{"compound": "cubic perovskite SrTcO3", "method": "r2SCAN", "C11 [GPa]": 359, "C12 [GPa]": 107, "C44 [GPa]": 79.7}
{"compound": "monoclinic Ba2PdTeO6", "space_group": "#12", "method": "r2SCAN", "C11 [GPa]": 149, "C12 [GPa]": 72.2, "C13 [GPa]": 80.1, "C22 [GPa]": 158, "C23 [GPa]": 71.3, "C33 [GPa]": 186}
{"compound": "triclinic AgGa5Al2", "space_group": "#1", "method": "r2SCAN", "C45 [GPa]": 2.5, "C46 [GPa]": 1.0, "C56 [GPa]": 2.0}
{"compound": "orthorhombic V14WAl", "space_group": "#65", "method": "r2SCAN", "C11 [GPa]": 239, "C12 [GPa]": 104, "C13 [GPa]": 106, "C22 [GPa]": 256, "C23 [GPa]": 115, "C33 [GPa]": 218}
{"compound": "triclinic RbScHBP2O9", "space_group": "#2", "method": "r2SCAN", "C44 [GPa]": 40.6, "C55 [GPa]": 39.7, "C66 [GPa]": 49.4, "C14 [GPa]": -12.7, "C15 [GPa]": -1.2, "C16 [GPa]": -0.6}
{"compound": "monoclinic Ba3Pt2Zn4", "space_group": "#12", "method": "r2SCAN", "C46 [GPa]": 3.2}
{"compound": "rhombohedral ZnPt3O8", "space_group": "#166", "method": "r2SCAN+rVV10", "C11 [GPa]": 304, "C12 [GPa]": 110, "C13 [GPa]": 39.2, "C33 [GPa]": 59.1, "C44 [GPa]": 16.1, "C14 [GPa]": 4.9}
{"compound": "monoclinic ZrVO4F", "space_group": "#12", "method": "r2SCAN", "C11 [GPa]": 216, "C12 [GPa]": 67.8, "C13 [GPa]": 117, "C22 [GPa]": 252, "C23 [GPa]": 63.2, "C33 [GPa]": 224}
{"compound": "monoclinic Ca3Ag2Au4", "space_group": "#12", "method": "r2SCAN", "C46 [GPa]": 1.7}
{"compound": "triclinic CuH2C10O4F12", "space_group": "#2", "method": "r2SCAN+rVV10", "C44 [GPa]": 4.8, "C55 [GPa]": 8.1, "C66 [GPa]": 11.7, "C14 [GPa]": 0.0, "C15 [GPa]": 1.3, "C16 [GPa]": -3.2}
{"compound": "triclinic TiNbSbO6", "space_group": "#2", "method": "r2SCAN", "C44 [GPa]": 64.4, "C55 [GPa]": 65.1, "C66 [GPa]": 64.2, "C14 [GPa]": -1.1, "C15 [GPa]": 2.5, "C16 [GPa]": 0.6}
{"compound": "CsLi2BS3", "space_group": "Pnma", "method": "r2SCAN", "C44 [GPa]": 11.5, "C55 [GPa]": 17.7, "C66 [GPa]": 13.6}
{"compound": "triclinic Lu2Cu(SO4)2(TeO3)2", "space_group": "#2", "method": "r2SCAN", "C11 [GPa]": 139, "C12 [GPa]": 32.0, "C13 [GPa]": 36.3, "C22 [GPa]": 76.3, "C23 [GPa]": 31.2, "C33 [GPa]": 63.2}
{"compound": "ZrV2O6", "space_group": "Cm", "method": "r2SCAN+U", "C46 [GPa]": 6.4}
{"compound": "orthorhombic Y3SiS2", "space_group": "#71", "method": "r2SCAN", "C44 [GPa]": 43.7, "C55 [GPa]": 84.2, "C66 [GPa]": 46.2}
{"compound": "rhombohedral PdHf3S6", "space_group": "#148", "method": "r2SCAN", "C15 [GPa]": 6.5}
{"compound": "monoclinic Cu2ZrSe2S", "space_group": "#12", "method": "r2SCAN", "C46 [GPa]": 2.0}
{"compound": "trigonal Nb3VC2P2", "space_group": "#156", "method": "r2SCAN", "C11 [GPa]": 384, "C12 [GPa]": 119, "C13 [GPa]": 170, "C33 [GPa]": 412, "C44 [GPa]": 198, "C14 [GPa]": 7.9}
{"compound": "orthorhombic YPtGa4", "space_group": "#63", "method": "r2SCAN", "C11 [GPa]": 164, "C12 [GPa]": 60.2, "C13 [GPa]": 92.0, "C22 [GPa]": 206, "C23 [GPa]": 56.3, "C33 [GPa]": 134}
{"compound": "Re3Se4Cl", "space_group": "P-1", "method": "r2SCAN+rVV10", "C45 [GPa]": -3.1, "C46 [GPa]": -0.9, "C56 [GPa]": -3.7}
{"compound": "orthorhombic Mn4AuZnN2", "space_group": "#38", "method": "r2SCAN", "C11 [GPa]": 226, "C12 [GPa]": 58.2, "C13 [GPa]": 59.2, "C22 [GPa]": 219, "C23 [GPa]": 66.5, "C33 [GPa]": 223}
{"compound": "orthorhombic Nb2Mn4Si5", "space_group": "#72", "method": "r2SCAN", "C44 [GPa]": 90.7, "C55 [GPa]": 67.5, "C66 [GPa]": 116}
{"compound": "SrMgNiF6", "space_group": "P-31c", "method": "r2SCAN+U", "C11 [GPa]": 123, "C12 [GPa]": 61.8, "C13 [GPa]": 58.1, "C33 [GPa]": 92.1, "C44 [GPa]": 42.2, "C15 [GPa]": 14.1}
{"compound": "cubic GdIn3", "space_group": "#221", "method": "r2SCAN", "C11 [GPa]": 98.0, "C12 [GPa]": 40.4, "C44 [GPa]": 31.9}